First-principles data

Crystal & Case & Theory & Remark & Net spin moment (charge state 0) [μB] \\
\hline
an O vacancy with added 2 H near the interface of SiO2 on the polar faces of 4H-SiC & 5.0 Å into the amorphous SiO2 from interface 1, the Si face, (0001), of 4H-SiC against SiO2 & DFT-HSE06 & one site in one model & 0.00 \\